amorphous Ga-Zn oxide (Ga:Zn = 1:5), Zn atom (bonded to 4 O; 3.81 Å from the defect) at an O vacancy with one H 2.1 Å away (charge -1; as H on metal; the missing O was bonded to 1 Ga and 2 Zn; the metals nearest to the vacant site are Ga at 1.4 Å, Zn at 1.7 Å, Zn at 1.7 Å, Zn at 2.9 Å and Ga at 3.2 Å) | LAK on r2SCAN geometries (remark: such values missed their lab check; a learned potential made the glass; metals trap two of the electrons, and in HSE06 such forms are almost never as stable as charge +1) | C_Q(⁶⁷Zn): 21.8 MHz
a-InZnO (In:Zn = 1:2), Zn atom (bonded to 4 O; 3.65 Å from the defect) at interstitial H (charge -1; as a hydroxyl; nearest metals Zn at 2.5 Å, Zn at 2.5 Å, In at 2.7 Å, In at 2.9 Å and Zn at 3.0 Å) | LAK on r2SCAN geometries (remark: such values missed their lab check; a learned potential made the glass; it may ionize in a larger cell; metals trap two of the electrons, and in HSE06 such forms are almost never as stable as charge +1; includes a lasting rearrangement of the glass) | C_Q(⁶⁷Zn): 11.0 MHz
a-InZnO (In:Zn = 1:5), Zn atom (bonded to 4 O; 3.97 Å from the defect) at interstitial H (charge -1; as H on metal; nearest metals Zn at 1.6 Å, Zn at 1.7 Å, Zn at 2.4 Å, Zn at 2.5 Å and In at 3.1 Å) | HSE06 on r2SCAN geometries (remark: such values missed their lab check; a learned potential made the glass; usually not the lowest form at this charge; the sign means little, as η is near 1) | C_Q(⁶⁷Zn): -26.4 MHz